First-principles data

| formula | space group | theory | remark | highest-frequency Γ mode without LO–TO splitting [cm-1] |
|---|---|---|---|---|
| AuK2Cs3As2 | R-3m, rhombohedral | PET-OMat-S (machine-learned potential) | without LO-TO splitting | 172 |
| Sn3NiRu2 | Cmmm, orthorhombic | PET-OMat-S (machine-learned potential) | without LO-TO splitting | 238 |